## AlCa₂F₈(1 0 0) [C2/m], 8.8 Å film
r²SCAN results
surface energy: 0.67 J/m²

## MgHN(1 1 0) [Ama2], 7.0 Å film
mBEEF results
surface energy: 1.01 J/m²

## Ga₆Ag₅Mg(0 1 0) [C2/m], 8.8 Å film
GGA-PBEsol results
surface energy: 0.85 J/m²

## hexagonal SnNi₃(0001), 6.3 Å film
PET-OMat-S (machine-learned potential) results
surface energy: 1.39 J/m²

## Sn₄CuAuCo₂(101̄0) [P3̄m1], 10.5 Å film
SevenNet-0 (machine-learned potential) results
surface energy: 0.79 J/m²

## Cd2HgSeTe2 [Cm], (010) surface, 4.5 Å film
PET-OMAD-S (machine-learned potential) results
surface energy: 0.20 J/m²

## PdAl [P213], (110) surface, 13.7 Å film
r²SCAN results
surface energy: 1.85 J/m²

## CuNb₂Si₂(1 0 0) [Immm], 3.7 Å film
PET-OMAD-S (machine-learned potential) results
surface energy: 2.46 J/m²

## Ti2Fe [I4/mmm], (100) surface, 8.9 Å film
CHGNet 0.3.0 (machine-learned potential) results
surface energy: 1.75 J/m²

## Cu₂AgLa₈(1 1 0) [C2/m], 5.0 Å film
PET-MAD-S 1.6 (machine-learned potential) results
remark: doubtful
surface energy: 0.72 J/m²

## VNbSi(0 0 1) [Pnma], 3.9 Å film
PET-OMat-S (machine-learned potential) results
surface energy: 2.61 J/m²

## In3AlP4 [R-3m], (11-20) surface, 7.6 Å film
GGA-PBEsol results
surface energy: 0.68 J/m²

## MgS2 [Pa-3], (001) surface, 6.1 Å film
HSE results
surface energy: 0.37 J/m²

## InNbHfC(112̄0) [P3̄m1], 6.4 Å film
r²SCAN results
surface energy: 2.26 J/m²

## Sn₃Cu₂Au(112̄0) [R3̄], 7.3 Å film
r²SCAN results
surface energy: 0.81 J/m²

## Al₃CuNi₂Y₃(101̄0) [P6̄2m], 18.1 Å film
r²SCAN results
surface energy: 1.62 J/m²